Calculated properties

compound & symmetry & method & result & experimental value \\
\hline
AgRhS$_2$ & R$\bar{3}$m, rhombohedral & r²SCAN & electronic permittivity 11.9; ionic permittivity 0.23; refractive index 3.45; birefringence 0.122; reflectance below the gap 0.303; electronic polarisability 14.5 Å³ per formula unit & - \\
YSiS$_3$ & P2$_1$/c, monoclinic & HSE & electronic permittivity 5.97; refractive index 2.44; birefringence 0.028; reflectance below the gap 0.176; electronic polarisability 15.9 Å³ per formula unit & - \\
CuNb$_2$O$_6$ & C2/m, monoclinic & HSE & electronic permittivity 4.53; refractive index 2.13; birefringence 0.138; reflectance below the gap 0.130; electronic polarisability 14.0 Å³ per formula unit & - \\
Tl3AsSe3 & R3m & HSE & electronic permittivity 10.1; refractive index 3.17; birefringence 0.202; reflectance below the gap 0.271; electronic polarisability 36.1 Å³ per formula unit & refractive index 3.15 (single crystal, at 3390 nm, light polarised perpendicular to [100]) \\
CaCo(SO4)2 & C2/m & HSE & electronic permittivity 2.63; refractive index 1.62; birefringence 0.014; reflectance below the gap 0.056; electronic polarisability 12.5 Å³ per formula unit & - \\
CaB$_2$C$_6$ & Fmm2, orthorhombic & r²SCAN & electronic permittivity 10.1; ionic permittivity 3.91; refractive index 3.18; birefringence 1.865; reflectance below the gap 0.272; electronic polarisability 18.4 Å³ per formula unit & - \\
orthorhombic CaBr$_2$ & - & r2SCAN and r2SCAN+rVV10 & electronic permittivity 3.07; ionic permittivity 3.67; refractive index 1.75; birefringence 0.021; reflectance below the gap 0.075; electronic polarisability 9.39 Å³ per formula unit & - \\
Ba2GeSe4 & P21/m & r2SCAN and r2SCAN+rVV10 & electronic permittivity 5.49; ionic permittivity 9.90; refractive index 2.34; birefringence 0.076; reflectance below the gap 0.162; electronic polarisability 30.7 Å³ per formula unit & - \\